gas-phase reaction B(OtBu)3 → B(OH)(OtBu)2 + Me2C=CH2 by CCSD(T)//PBE0-D3(BJ) (remark: not checked against measurements) → enthalpy of reaction at 298 K 57.2 kJ mol⁻¹